crystal, system, method, remark, result
"one Mn atom on free-standing monolayer 1T-PtSe2 with two Se vacancies, one in each face and as close as they can be", -, RPBE on r2SCAN+rVV10 geometries, not checked against measurements; leaving the opening costs more, barrier to pass through the sheet from where it lands 0.51 eV
gas-phase dissociative electron attachment e⁻ + AlMe2(dmae) → AlMe(dmae) + CH3⁻, dmae: 2-dimethylaminoethoxo, B2GP-PLYP-D3(BJ)//ωB97X-D3(BJ), not checked against measurements, thermochemical threshold energy at 0 K 3.69 eV
the gas-phase ligand exchange RhCl(CO)2 + BH3 → RhH(CO)2 + BH2Cl, -, PBE0-D3(BJ)//ωB97X-D3(BJ), not checked against measurements, "transition-state enthalpy at 298 K (relative to the separated reactants, singlet path, step 2 of 2) -139.4 kJ/mol"
bare Co(0001), "ordered monolayer of the sulfonic acid C8H18O3S (R-SO3H → RSO3* + ½ H2, R = octyl), 4.76 molecules per nm², 1 per cell", optB88-vdW on rev-vdW-DF2 geometries, not checked against measurements, "reaction energy per molecule (from the uncoated surface and the gas, negative if favourable) -2.32 eV"
amorphous In-Ga-Zn oxide (In:Ga:Zn = 3:1:2), "O atom (bonded to 2 In and 1 Zn at 1.94 to 2.18 Å), defect-free, quenched sample 4", HSE06 on r2SCAN geometries, such values missed their lab check; a learned potential made the glass, quadrupole coupling C_Q of ¹⁷O 2.62 MHz
zinc blende SiGe, "Re at the Si position, alloy with ordered site occupancy, spin-only moment 2 μ_B at charge state +1, 1 μ_B at charge state 0", HISS + one-dimensional multiphonon theory with HSE06 coupling, "other routes probably dominate; depends on where the coupling is taken; such values missed their lab check badly, and real capture can be far faster", direct multiphonon capture cross-section at 300 K (hole capture at charge 0) 6.3e-21 cm²
"substitutional zinc (Zn_Al) near the interface in an amorphous Al2O3-on-InGaZn4O7 stack, both layers amorphous", "2.1 Å into the amorphous Al2O3 from interface 1, at a site bonded to 4 O, Fermi level at the VBM of amorphous InGaZn4O7, against hcp Zn and fcc Al", HISS, one site in one model; a hybrid's energy for a metal is a doubtful reference; not checked against measurements, formation energy (charge -1) 6.97 eV
low-density amorphous SiO2, "one NH3 molecule, energetically preferred site in one glass model, centered 2.45 Å from the nearest atom of the unperturbed network, closest approach N–Si at 2.00 Å, guest at rest", r2SCAN+rVV10, the glass is a bond-switching model, Bader charge of the molecule 0.07 e; longest bond length in the molecule 1.022 Å; largest displacement of an atom of the glass 0.40 Å; strain energy of the glass 1.05 eV
"ZrO2:Sc,Ta (12.5 and 12.5 cat%, respectively) in the monoclinic P21/c phase", "relaxed lattice parameters and positions (zero stress), one Zr24Sc4Ta4O64 SQS, no configurational averaging", LDA, not checked against measurements, energy relative to the polar Pca21 phase -42.4 meV per formula unit
"disordered RuO2 layer on Ru(0001), with 3.8 OH per nm² (a model of ruthenium's native oxide)", "reaction O-H* + Hf(NMe2)4 → O-Hf(NMe2)3* + HNMe2 (Hf(NMe2)4 = tetrakis(dimethylamido)hafnium), 1.57 nm² cell", rev-vdW-DF2//r2SCAN+rVV10, r2SCAN+rVV10 missed its lab check on barriers; its electronic state is in doubt; one patch of a glass that a learned potential made, transition-state energy (relative to the separated reactants) -2.79 eV
gas-phase abstraction Ir(EtCp)(cod) + CH3 → Ir(cyclo[C(CHCH3)CHCHCHCH])(cod) + CH4, "cod: 1,5-cyclooctadiene", transition-state theory with Eckart tunneling on r2SCAN-D4//ωB97X-D3(BJ), not checked against measurements, "log10 of the rate constant in cm³ molecule⁻¹ s⁻¹ (100 °C, high-pressure limit) -15.9; log10 of the rate constant in cm³ molecule⁻¹ s⁻¹ (200 °C, high-pressure limit) -15.5; log10 of the rate constant in cm³ molecule⁻¹ s⁻¹ (300 °C, high-pressure limit) -15.1; log10 of the rate constant in cm³ molecule⁻¹ s⁻¹ (400 °C, high-pressure limit) -14.8"
Al-substituting Zr at the [001] symmetric tilt Σ5 (210) grain boundary in CsCl-type NiAl, areal solute density 1/0.73 nm⁻², r2SCAN, not checked against measurements; the host has moments that may be an artifact, Rice-Wang change in the work of separation per solute atom (negative if embrittling) (solute at its most stable site on either fracture surface) 0.39 eV; change in the work of separation per area (solute at its most stable site on either fracture surface) 0.09 J/m²; free-surface segregation energy from a substitutional site in bulk NiAl (negative if bound) (solute at its most stable site on either fracture surface) -1.08 eV